compound  symmetry  system  theory  remark  formation energy [eV/atom]
GeSc2SeTe3  Imm2  -  PET-OMAD-S (machine-learned potential)  -  -0.90
ordered Hf0.5Zr0.5S0.5Se1.5  C2/m  -  rev-vdW-DF2  -  -1.45
PbGe2Si3C3Sn3  Cm  -  r²SCAN  -  0.51
ordered Ba0.5Sr0.5F2  Pmn21  -  GGA-PBE  -  -3.83
Zn3S2Se  Cm  -  r2SCAN+D3(BJ)-ATM  -  -0.96
ordered MgSi0.5Ge0.5O3  Cm  -  GGA-PBE  -  -2.50
ordered Cd0.5Zn0.5S0.5Se0.5  P3m1  -  GGA-PBE  -  -0.67
NbNiAl2  I-4m2  -  PET-OMat-S (machine-learned potential)  -  -0.28
Ga6P5As  P3m1  -  DFT-LDA  doubtful: it includes the strain energy of another functional's geometry  -0.39
Y2AlSnSi2  C2/m  -  GGA-PBEsol  -  -0.60
WMoS4  Pm  -  PET-OMat-S (machine-learned potential)  doubtful: it includes the strain energy of another functional's geometry  -0.83
ordered Ge0.75Si0.25  P3m1  -  LAK  doubtful: it includes the strain energy of another functional's geometry  0.06
BiSbSeTe2  R3m  isolated sheet, 1 layer  PBEsol+D3(BJ)  doubtful: it includes the strain energy of another functional's geometry  -0.08
ordered CdS0.5Se0.5  R3m  -  DFT-LDA  doubtful: it includes the strain energy of another functional's geometry  -0.57
IrPtGeSi  Pmn21  -  MACE-MPA-0 (machine-learned potential)  -  -0.56
ordered AlAs0.375P0.125Sb0.5  I-4m2  -  r2SCAN+D3(BJ)  -  -0.37